Formula  Symmetry  Case  Functional  Remark  ω_max(Γ) [cm-1]
rhombohedral Mg₃Zn₄Te₇  R3m  -  r2SCAN  without LO-TO splitting  295
trigonal La₂O₂Te  P3̄m1  -  SevenNet-l3i5 (machine-learned potential)  without LO-TO splitting  353
tetragonal NbVW  I4mm  -  SevenNet-l3i5 (machine-learned potential)  without LO-TO splitting  197
Rb4SSe  P4/mmm  -0.5% biaxial strain in the (001) plane  r2SCAN  without LO-TO splitting  161
rhombohedral In₂Al₃P₃Sb₂  R3m  lattice parameters set to Ga₂Al₃P₃Sb₂ values  r2SCAN  without LO-TO splitting  468
YScCu2Ge2  P3m1  -  SevenNet-l3i5 (machine-learned potential)  without LO-TO splitting  208
hexagonal Ti₂CSb  P6₃/mmc  -  HSE06  without LO-TO splitting  609
Zn3GeN  Pm-3m  -  PBEsol  without LO-TO splitting  402